Computed values

r2SCAN+rVV10 run on Ba2CuO2Br (space group R-3m) finished: bulk modulus = 48 GPa
r2SCAN+rVV10 run on Ba2AgO2Cl (space group R-3m) finished: bulk modulus = 50 GPa
r2SCAN meta-GGA run on iron silicide FeSi31 (space group I-43m) finished: bulk modulus = 97 GPa
r2SCAN meta-GGA run on HfSi31 (space group I-43m) finished: bulk modulus = 92 GPa
r2SCAN meta-GGA run on PtCu26 (space group Fm-3m) finished: bulk modulus = 167 GPa